Calculated properties

rutile SnO2 (P42/mnm), Zn on Sn's site next to a vacancy of O, charge +1, spin 1/2, about Cs symmetry, nucleus: Sn with 6 O at 2.04 to 2.08 Å, 4.77 Å from the atom with the most spin, mean of 2 alike | HSE06 (remark: the isotropic part lacks core polarization) | smallest-magnitude ¹¹⁹Sn A-tensor principal component: 10.7 MHz | A(¹¹⁹Sn) principal value (middle in magnitude): 14.2 MHz | tin-119 hyperfine tensor eigenvalue with the largest absolute value: 14.3 MHz